Calculated properties

When Bi3AlO6 [Cmc21] is calculated with DFT (r2SCAN), the refractive index na (E ∥ a) is 2.385, the n (E ∥ b) is 2.344 and the refractive index for light polarized along the c axis is 2.345.
We ran HSE06 + SOC on holes in RhTeCl [C2/m] and found that its Seebeck coefficient at 300 K and a carrier concentration of 1e+18 cm⁻³ is 609 uV/K, its Seebeck coefficient at 300 K and a carrier concentration of 1e+19 cm⁻³ is 411 uV/K, its Seebeck coefficient at 300 K and a carrier concentration of 1e+20 cm⁻³ is 221 uV/K and its Seebeck coefficient at 300 K and a carrier concentration of 1e+21 cm⁻³ is 99 uV/K.
We ran DFT (r2SCAN) on Er2CdS4 [Fd-3m] and found that its vibrational free energy at 50 K is 33 meV atom⁻¹, its vibrational free energy at 100 K is 29 meV atom⁻¹, its vibrational free energy at 200 K is 9 meV atom⁻¹, its vibrational free energy at 298 K is -21 meV atom⁻¹, its vibrational free energy at 600 K is -154 meV atom⁻¹ and its vibrational free energy at 1000 K is -391 meV atom⁻¹.
When AuSb2S2 [P21/m] is calculated with HSE06 + SOC, the 300 K thermoelectric power (TEP) without doping is 2 uV/K, the 600 K thermoelectric power (TEP) without doping is 3 uV/K and the 900 K thermoelectric power (TEP) without doping is 5 uV/K.